Computed values

According to HSE06 hybrid DFT, Al₂InP₂As (space group I-4m2, No. 119) (-2.4% uniaxial deformation along [110]) has a calculated smallest direct gap of 2.455 eV.
At the GGA-PBEsol level, GaAl3PAs3 (space group P3m1) shows a calculated smallest direct gap of 1.249 eV.
According to HSE06 hybrid DFT, Hf₃Ge₃N₈ (space group R-3m, No. 166) (+1.5% (11-20) biaxial strain) has a calculated smallest direct gap of 2.608 eV.
At the CAM-B3LYP level, BiAu₂LiCl₆ (space group R-3, No. 148) shows a calculated smallest direct gap of 6.493 eV.